DFT results

Crystal & Space group & Case & Functional & Remark & Result \\
\hline
Mo & #229 & stretched along [100], otherwise unconstrained & r2SCAN & - & volume change at 15% tensile strain 5.6 % \\
SiO2 & #152 & trigonal α-quartz lattice, 1D strain along the (0001) plane normal, transverse lattice vectors frozen & r2SCAN & - & volume change at 15% tensile strain 15.0 %; volume change at 18% tensile strain 18.0 %; volume change at 21% tensile strain 21.0 %; volume change at 24% tensile strain 24.0 %; volume change at 27% tensile strain 27.0 %; volume change at 30% tensile strain 30.0 % \\
Si & Fd-3m & ordered alloy with Ge on 1 of 2 Si sites, neutral SiGe cell of symmetry F-43m, in shear on (111) along [11-2], other stresses relaxed & r2SCAN & - & volumetric strain at a shear strain of 21% -1.1 %; volumetric strain at a shear strain of 24.5% -1.6 %; volumetric strain at a shear strain of 28% -2.2 %; volumetric strain at a shear strain of 31.5% -2.9 %; volumetric strain at a shear strain of 35% -3.7 %; volumetric strain at a shear strain of 38.5% -4.4 % \\
TiN & #225 & compressive loading in the [110] direction, uniaxial stress state & r2SCAN & - & ΔV/V_0 at a compressive strain of 0.8% -0.4 %; ΔV/V_0 at a compressive strain of 2% -1.1 %; ΔV/V_0 at a compressive strain of 4% -2.1 %; ΔV/V_0 at a compressive strain of 6% -3.2 %; ΔV/V_0 at a compressive strain of 8% -4.2 %; ΔV/V_0 at a compressive strain of 10% -5.4 % \\
Ge & Fd-3m & in uniaxial strain normal to (100), lateral lattice held & r2SCAN & - & volume change at 18% tensile strain 18.0 %; volume change at 21% tensile strain 21.0 %; volume change at 24% tensile strain 24.0 %; volume change at 27% tensile strain 27.0 %; volume change at 30% tensile strain 30.0 %; volume change at 33% tensile strain 33.0 % \\
Ir & #225 & isotropic in-plane tensile strain, (100) orientation, out-of-plane lattice spacing optimized & r2SCAN & past the first instability in r2SCAN & volumetric strain under a biaxial strain of 8% 9.4 %; volumetric strain under a biaxial strain of 10% 11.2 %; volumetric strain under a biaxial strain of 11.2% 12.0 %; volumetric strain under a biaxial strain of 12% 12.5 %; volumetric strain under a biaxial strain of 12.5% 12.4 %; volumetric strain under a biaxial strain of 13% 12.3 % \\
Al2O3 & #167 & corundum phase, under isotropic tensile stress & r2SCAN & - & engineering volume strain ε_V at a direction-averaged linear strain of 0.8% 2.4 %; engineering volume strain ε_V at a direction-averaged linear strain of 2% 6.1 %; engineering volume strain ε_V at a direction-averaged linear strain of 4% 12.5 %; engineering volume strain ε_V at a direction-averaged linear strain of 6% 19.1 %; engineering volume strain ε_V at a direction-averaged linear strain of 8% 26.0 % \\
Ru & #194 & under (11-22)[11-2-3] shear, all other stress components relaxed & r2SCAN & - & volumetric strain at a shear strain of 19.2% 2.8 %; volumetric strain at a shear strain of 21% 3.1 % \\
NiAl & Pm-3m & in shear on (123) along [-1-11], other stresses relaxed & r2SCAN & - & volumetric strain at a shear strain of 36.8% 1.6 %; volumetric strain at a shear strain of 38.5% 1.7 %; volumetric strain at a shear strain of 42% 1.9 %; volumetric strain at a shear strain of 45.5% 2.1 % \\
Si3N4 & #176 & β-Si3N4-type lattice, compressed along [0001], other strains unconstrained & r2SCAN & - & ΔV/V_0 at a compressive strain of 0.8% -0.5 %; ΔV/V_0 at a compressive strain of 2% -1.3 %; ΔV/V_0 at a compressive strain of 4% -2.7 %; ΔV/V_0 at a compressive strain of 6% -4.1 %; ΔV/V_0 at a compressive strain of 8% -5.5 %; ΔV/V_0 at a compressive strain of 10% -6.9 % \\
GaN & #186 & ordered Al-for-Ga substitution (1 per 4 Ga sites), wurtzite, charge-neutral Ga3AlN4 supercell, space group P3m1, Al occupying entire (0001) planes, uniaxial tension along [0001], other stress components relaxed & r2SCAN & - & volume change at 1% tensile strain 0.6 %; volume change at 2.5% tensile strain 1.6 %; volume change at 5% tensile strain 3.3 %; volume change at 7.5% tensile strain 5.3 %; volume change at 10% tensile strain 7.3 %; volume change at 12.5% tensile strain 9.7 % \\
Ta & #229 & triaxial tension, σ_1 = σ_2 = σ_3 & r2SCAN & - & engineering volume strain ε_V at a direction-averaged linear strain of 0.8% 2.4 %; engineering volume strain ε_V at a direction-averaged linear strain of 2% 6.1 %; engineering volume strain ε_V at a direction-averaged linear strain of 4% 12.5 %; engineering volume strain ε_V at a direction-averaged linear strain of 6% 19.1 % \\
Nb & #229 & under (123)[11-1] shear, all other stress components relaxed & r2SCAN & the structure may change to another form before the highest stress & volumetric strain at a shear strain of 17.5% 0.7 %; volumetric strain at a shear strain of 21% 1.1 %; volumetric strain at a shear strain of 24.5% 1.5 %; volumetric strain at a shear strain of 26.2% 1.7 % \\
MoSi2 & #139 & C11b phase, tensile loading in the [001] direction at a fixed hydrostatic pressure of −2 GPa, remaining stresses relaxed, stress and strain measured from the hydrostatically loaded crystal & r2SCAN & - & volume change at 1% tensile strain 0.7 %; volume change at 2.5% tensile strain 1.7 %; volume change at 5% tensile strain 3.4 %; volume change at 7.5% tensile strain 5.1 % \\
InP & F-43m & in compression along [111], other stresses relaxed & r2SCAN & - & ΔV/V_0 at a compressive strain of 0.8% -0.5 %; ΔV/V_0 at a compressive strain of 2% -1.1 %; ΔV/V_0 at a compressive strain of 4% -2.1 %; ΔV/V_0 at a compressive strain of 6% -3.2 %; ΔV/V_0 at a compressive strain of 8% -4.2 %; ΔV/V_0 at a compressive strain of 10% -5.2 % \\
CdTe & F-43m & in tension along [100], other stresses relaxed & r2SCAN & - & volume change at 1% tensile strain 0.2 %; volume change at 2.5% tensile strain 0.5 %; volume change at 5% tensile strain 1.0 %; volume change at 7.5% tensile strain 1.5 %; volume change at 10% tensile strain 2.0 %; volume change at 12.5% tensile strain 2.6 % \\